Calculated properties

formula	symmetry	method	modulus of rigidity (G) [GPa]	tensile modulus [GPa]	measured
orthorhombic Hf-Zr compound HfZr2	Cmcm, orthorhombic	r2SCAN	48	124	-
Heusler MgNi2Sb	-	PBEsol	47	125	-
epsilon-AuSn2	-	r²SCAN+rVV10	28	75	Young's modulus 103 GPa (nanoindentation)
tetragonal Ta-Nb compound Ta7Nb	I4/mmm, tetragonal	r2SCAN	63	171	-
tetragonal Mn-Co-Ga compound Mn4Co5Ga	P4/mmm, tetragonal	r2SCAN	111	279	-
Na4WO5	P-1	r²SCAN+rVV10	51	125	-
Y2Zn3Ge	Pmc21	r2SCAN	59	141	-
orthorhombic barium gadolinium silver telluride (BaGdAgTe3)	Cmcm, orthorhombic	r²SCAN+rVV10	20	51	-
monoclinic Mg(ClO3)2·2H2O	P21/c, monoclinic	r²SCAN+rVV10	15	38	-
rhombohedral scandium aluminum boride (ScAlB3)	R-3m, rhombohedral	r2SCAN	127	307	-
L11 PdPt	-	r2SCAN	58	159	-
cubic Ti-Co-Ga compound TiCo4Ga3	Im-3m, cubic	r2SCAN	93	237	-